Calculated properties

- c-BN, pair made of interstitial H and interstitial H, q = +1, S = 1/2, approximately C_3v symmetry: HSE06 (remark: this charge is never the stable one) spin population summed over all B atoms 0.25 electrons, spin population summed over all H atoms 0.35 electrons, spin population summed over all N atoms 0.40 electrons